{"formula": "Pb₃Sn₂S₂Te₃", "sg": "Cm, No. 8", "case": "Sn-site In (next to 3 S and 3 Te), site fraction 1/6", "xc": "vdW-DF-C09", "remark": "doubtful: it includes the strain energy of another functional's geometry", "substitution energy E_sub [eV]": 0.4}
{"formula": "SrPd2Ga5", "sg": "Immm", "case": "Na substituting for Sr, 1 in 4", "xc": "r2SCAN", "cell length a [angstrom]": 4.071, "cell length b [angstrom]": 7.252, "unit cell dimension c [angstrom]": 10.09, "average nearest-neighbor distance at the 12-coordinate dopant site [angstrom]": 3.316, "change in cell volume per atom [%]": -0.830}
{"formula": "CePd₂Al₇In", "sg": "Cm, No. 8", "xc": "PET-OMat-S (machine-learned potential)", "V/N [Å³ per atom]": 19}
{"formula": "TiIrCoSi", "sg": "F4̄3m, No. 216", "case": "Si-site In, site fraction 1/8", "xc": "r2SCAN", "remark": "not the ground state", "cell spin magnetic moment [μB]": 15, "maximum spin magnetic moment on a single atom [μB]": 1.614}
{"formula": "In5NP3As", "sg": "Cm", "xc": "PBEsol", "VRH shear modulus G [GPa]": 32.20, "aggregate Young's modulus Y (VRH) [GPa]": 83.89, "polycrystalline Poisson's ratio ν (Hill average)": 0.302, "calculated Vickers hardness (empirical relation) [GPa]": 4.863, "speed of sound (longitudinal, polycrystalline) [km s⁻¹]": 4.617, "S-wave velocity of the polycrystalline material [km s⁻¹]": 2.458}
{"formula": "ScPdAuZn", "sg": "F4̄3m, No. 216", "case": "neutral Au antisite on the Pd site, relative to the pure elements, supercell of 32 atoms", "xc": "MACE-MPA-0 (machine-learned potential)", "formation enthalpy [eV]": 0.3}
{"formula": "Ca₅AuSi₂", "sg": "Fmmm, No. 69", "case": "Si-site Ga, site fraction 1/8", "xc": "PBEsol", "density of states within about 0.4 eV of the Fermi energy [states/eV per atom]": 0.614}
{"formula": "KCuH₂", "sg": "I4̄2d, No. 122", "case": "neutral vacancy on the H sublattice, periodic cell with 32 atoms", "xc": "r2SCAN", "cell spin magnetic moment [μB]": 1, "maximum spin magnetic moment on a single atom [μB]": 0.069}
{"formula": "TiFeSi", "sg": "Pnma, No. 62", "xc": "HSE06", "remark": "doubtful", "calculated lowest direct band-gap energy E_dir [eV]": 0.540}
{"formula": "Hf₄NbC₅", "sg": "R3̄m, No. 166", "case": "C-site B (site 3 of 3), site fraction 1/20", "xc": "r2SCAN", "cell length a [angstrom]": 3.262, "unit cell dimension c [angstrom]": 39.96, "average nearest-neighbor distance at the 6-coordinate dopant site [angstrom]": 2.319, "change in cell volume per atom [%]": 0.462}
{"formula": "Sc2PtPd", "sg": "Fm-3m", "xc": "r2SCAN", "cell length a [angstrom]": 6.573}
{"formula": "LiBa₂CuP₂", "sg": "P6̄m2, No. 187", "case": "(112̄0) face, 10.7 Å thin film", "xc": "r2SCAN", "electron affinity χ [eV]": 2.1}
{"formula": "Ti₂TaNbC₂", "sg": "P3m1, No. 156", "xc": "r2SCAN", "heat of formation [eV/atom]": -0.7}
{"formula": "KAsSe₂", "sg": "Cc, No. 9", "case": "Se-site I (site 2 of 4), site fraction 1/16", "xc": "PBEsol", "cell spin magnetic moment [μB]": 1.002, "maximum spin magnetic moment on a single atom [μB]": 0.199}
{"formula": "TiTaSn₄", "sg": "I4/mcm, No. 140", "case": "Ti-site Nb, site fraction 1/4", "xc": "r2SCAN+SOC", "density of states within about 0.4 eV of the Fermi energy [states/eV per atom]": 0.570}
{"formula": "Sc₄IrNi₂Cu", "sg": "R3̄m, No. 166", "xc": "PET-OMat-S (machine-learned potential)", "compression modulus [GPa]": 110}